DFT results

Task: estimate the r2SCAN+rVV10 and r2SCAN result for orthorhombic Sr2MgBiP (Cmc21).
Answer: longitudinal e_max 0.56 C m⁻², longitudinal piezoelectric d constant maximised over direction 12.6 pC/N, largest piezoelectric shear constant d 19.8 pC/N, abs(dh) 3.6 pC/N, max. longitudinal piezo voltage constant g 82.3 mV m/N and maximum thickness-mode electromechanical coupling coefficient k_t² 3.6 %

Task: estimate the HSE06+SOC result for electron transport in orthorhombic silver thiophosphate (Ag3PS4) (Pmn21).
Answer: max. power factor/τ (Seebeck magnitude ≥ 100 μV/K, T = 900 K) 10 ×10¹⁰ W/(m K² s)

Q: What does r2SCAN+U+rVV10 give for arupite (Ni3(PO4)2·8H2O)?
A: The net magnetization is 0.00 μB per atom.

Task: estimate the DFT (r2SCAN) result for MgNbOsAl (F-43m) (at 300 K).
Answer: median mean free path of heat carriers 45 nm, median vg (heat carriers) 2.8 km s⁻¹ and median phonon scattering time for heat-carrying modes 14 ps

Q: What does DFT (r2SCAN) give for triclinic SrRh2(P2O7)2 (P-1)?
A: The distance to the convex hull is 0.0 meV/atom, the crystal binding energy relative to isolated atoms is 5.30 eV/atom and the calculated density is 4.23 g cm⁻³.

Task: estimate the DFT (r2SCAN) result for orthorhombic Sm3GaO6 (Cmc21).
Answer: root-mean-square displacement of Sm along one axis at 298 K 0.066 Å, root-mean-square displacement of Ga along one axis at 298 K 0.068 Å and root-mean-square displacement of O along one axis at 298 K 0.079 Å

Task: estimate the DFT (r2SCAN) result for monoclinic Ga7BN8 (Cm).
Answer: phonon cutoff frequency 835 cm^-1, ωLO,max at Γ 835 cm^-1, mean vibrational frequency 451 cm^-1, TD derived from the average phonon frequency 865 K, largest gap in the vibrational density of states (VDOS) 79 cm^-1 and zero-point vibrational energy 83.8 meV/atom

Q: What does HSE06+SOC give for electron transport in tetragonal ordered ZnSe0.5S0.5 (P-4m2)?
A: The Seebeck coefficient at 600 K and a carrier concentration of 1e+18 cm⁻³ is -359 uV/K, the Seebeck coefficient at 600 K and a carrier concentration of 1e+19 cm⁻³ is -175 uV/K and the Seebeck coefficient at 600 K and a carrier concentration of 1e+20 cm⁻³ is -54 uV/K.

Task: estimate the DFT (r2SCAN) result for triclinic Ag2PdSnF8 (P-1) (remark: without LO-TO splitting).
Answer: highest-frequency Γ mode without LO–TO splitting 578 cm^-1

Task: estimate the DFT (r2SCAN) result for rhombohedral barium zirconium borate (BaZr(BO3)2) (R-3c).
Answer: highest polar longitudinal optical phonon frequency 1400 cm^-1

Task: estimate the r2SCAN+rVV10 result for rhombohedral ordered BaSe0.75S0.25 (R-3m) (at 600 K).
Answer: frequency at 50% cumulative lattice thermal conductivity for 100 nm grains 57 cm^-1 and frequency at 90% cumulative lattice thermal conductivity for 100 nm grains 94 cm^-1

Task: estimate the DFT (r2SCAN) result for monoclinic RhNbO4 (P2/c) (at 300 K).
Answer: upper cut-off frequency enclosing 50% of the integrated spectral thermal conductivity κ(ω) 78 cm^-1 and upper cut-off frequency enclosing 90% of the integrated spectral thermal conductivity κ(ω) 212 cm^-1

Task: estimate the DFT (r2SCAN) result for monoclinic BaGa2Ge2O8 (P21/c).
Answer: root-mean-square displacement of Ba along one axis at 298 K 0.098 Å, root-mean-square displacement of Ga along one axis at 298 K 0.085 Å, root-mean-square displacement of Ge along one axis at 298 K 0.082 Å and root-mean-square displacement of O along one axis at 298 K 0.113 Å

Q: What does DFT (r2SCAN) give for tetragonal Ca2PtN2 (I4/mmm)?
A: The root-mean-square displacement of Ca along one axis at 298 K is 0.079 Å, the root-mean-square displacement of Pt along one axis at 298 K is 0.076 Å and the root-mean-square displacement of N along one axis at 298 K is 0.084 Å.

Q: What does r2SCAN+U give for cubic thallium cobaltinitrite (Tl3Co(NO2)6) (Fm-3)?
A: The root-mean-square displacement of Tl along one axis at 0 K is 0.050 Å, the root-mean-square displacement of Co along one axis at 0 K is 0.041 Å, the root-mean-square displacement of N along one axis at 0 K is 0.059 Å and the root-mean-square displacement of O along one axis at 0 K is 0.078 Å.

Q: What does r2SCAN+U give for thallium jarosite (TlFe3(SO4)2(OH)6)?
A: The constant-volume specific heat capacity at 298 K is 0.592 J/(g K).